C$_{10}$H$_{13}$BrO$_2$ [P2$_1$] by r2SCAN+SOC → valence spin splitting 8 meV, valence spin splitting coefficient α 0.05 eV Å, conduction spin splitting 0.00 meV
C$_{30}$H$_{22}$Cl$_6$N$_6$Pd [P-1] by r2SCAN+SOC → valence spin splitting 0.00 meV, valence spin splitting coefficient α 0.00 eV Å, conduction spin splitting 0.00 meV, conduction spin splitting coefficient α 0.00 eV Å